Simulation summary

Formula; Space group; Method; Mean distance from the Hg site to its 6 nearest neighbours [Å]
monoclinic MgHg5SSe5; Cm; DFT-HSE06; 3.068
monoclinic ordered HgS0.4Se0.2Te0.4; C2/m; DFT-r2SCAN; 2.917